Calculated properties

clean Ru(0001), F atom (bonded to Ta; F-Ta 1.87 Å) of intact adsorbed TaF5, adsorbed at a surface density of 0.99 × 10¹⁴ per cm²; PBEsol ΔSCF on r2SCAN+rVV10 geometries (remark: its lab check passed, but had no case like this); F 1s binding energy (referenced to the Fermi level, calibrated to one measured line) 684.35 eV
F-terminated amorphous Al₂O₃ (7.2 F nm⁻²), surface F atom (bonded to 2 Al; 0.2 Å above the adsorbate-free surface's top heavy atom) beside intact adsorbed SiF4, adsorbed at a surface density of 0.90 × 10¹⁴ per cm²; PBEsol ΔSCF on r2SCAN+rVV10 geometries (remark: its lab check passed, but had no case like this; one small patch, and a learned potential made the glass; the surface is metastable, as it has a lower form; at best metastable, as a reacted form is lower; a bond of the surface opens); F 1s binding energy (referenced to the vacuum level of the adsorbate-free surface, calibrated to one measured line) 692.89 eV
fully CH₃-functionalized Si(111), one CH₃ per top-layer atom, F atom (in BF2; bonded to B; one of 2 alike) of reacted BF3 (split into CH3BF2 (with CH3 from the slab, with no bond to the surface) and F (on Si)), adsorbed at a surface density of 0.87 × 10¹⁴ per cm²; PBEsol ΔSCF on r2SCAN+rVV10 geometries (remark: its lab check passed, but had no case like this; other products may be lower); F 1s binding energy (referenced to the vacuum level of the adsorbate-free surface, calibrated to one measured line) 691.78 eV
amorphous SiO2 with 4.1 OH per nm², F atom (in F3W; bonded to W; accepting an H bond from O; one of 3 alike) of the adsorbed product of the step O-H* + (O)2WF4* → (O)3WF3* + HF (earlier: WF6 binds at O-H and loses F as HF, then the grafted group loses F as HF to another O-H), coverage 0.69 per nm²; r2SCAN ΔSCF on r2SCAN+rVV10 geometries (remark: its lab check passed, but had no case like this; one small patch, and a learned potential made the glass; the surface is metastable, as it has a lower form; the product may have lower forms); F 1s binding energy (referenced to the vacuum level of the adsorbate-free surface, calibrated to one measured line) 691.60 eV
(110) surface of molybdenum with a 2×1 superstructure of oxygen in threefold hollows at half-monolayer coverage, F atom (bonded to C, and to Mo of the surface; one of 3 alike) of intact adsorbed hexafluorobutadiene, adsorbed at a surface density of 0.89 × 10¹⁴ per cm²; PBEsol ΔSCF on r2SCAN+rVV10 geometries (remark: its lab check passed, but had no case like this; a bond of the surface opens); F 1s binding energy (referenced to the Fermi level, calibrated to one measured line) 685.94 eV
bare m-HfO₂(1̄11) surface, F atom (bonded to C, and to Hf of the surface; one of 2 alike) of intact adsorbed octafluorocyclobutane, adsorbed at a surface density of 0.76 × 10¹⁴ per cm²; PBEsol ΔSCF on r2SCAN+rVV10 geometries (remark: its lab check passed, but had no case like this); F 1s binding energy (referenced to the vacuum level of the adsorbate-free surface, calibrated to one measured line) 694.09 eV
pristine RuAl (110) facet, F atom (bonded to Al and Ru of the surface) of reacted HF (split into F (on Al and Ru) and H (on Ru)), adsorbed at a surface density of 1.00 × 10¹⁴ per cm²; r2SCAN ΔSCF on r2SCAN+rVV10 geometries (remark: its lab check passed, but had no case like this; other products may be lower); F 1s binding energy (referenced to the Fermi level, calibrated to one measured line) 684.25 eV
bare NiAl(110), F atom (bonded to Al of the surface) of reacted CF (split into C (on Al and Ni) and F (on Al)), coverage 1.08 per nm²; r2SCAN ΔSCF on r2SCAN+rVV10 geometries (remark: its lab check passed, but had no case like this; other products may be lower); F 1s binding energy (referenced to the Fermi level, calibrated to one measured line) 683.36 eV
p(2×2)-O/Ir(111) (0.25 ML, fcc hollow), F atom (bonded to Ir of the surface; accepting an H bond from O) of reacted HF (split into F (on Ir) and H (on O)), adsorbed at a surface density of 0.98 × 10¹⁴ per cm²; PBEsol ΔSCF on r2SCAN+rVV10 geometries (remark: its lab check passed, but had no case like this; other products may be lower); F 1s binding energy (referenced to the Fermi level, calibrated to one measured line) 682.65 eV
a-InGaZnO₄ functionalized with OH at 6.9 groups/nm², F atom (in C5HF6O2; bonded to C; one of 6 alike) of reacted hexafluoroacetylacetone (enol) (split into C5HF6O2 (on Ga) and H (on O)), adsorbed at a surface density of 0.86 × 10¹⁴ per cm²; HSE06 ΔSCF on r2SCAN+rVV10 geometries (remark: its lab check passed, but had no case like this; one small patch, and a learned potential made the glass; the surface is metastable, as it has a lower form; other products may be lower); F 1s binding energy (referenced to the vacuum level of the adsorbate-free surface, calibrated to one measured line) 693.57 eV